First-principles data

1. low-density amorphous InGaZnO4 (5.24 g/cm³), O atom (bonded to 1 In and 2 Ga; 3.73 Å from the defect) at an O vacancy (charge 0; the missing O was bonded to 1 In and 2 Zn; nearest metals Zn at 1.6 Å, In at 1.8 Å, Zn at 2.1 Å, Zn at 3.8 Å and In at 4.0 Å): r2SCAN (remark: such values missed their lab check; a learned potential made the glass) nuclear quadrupole coupling constant C_Q of ¹⁷O 6.01 MHz, asymmetry parameter of the nuclear quadrupole interaction 0.20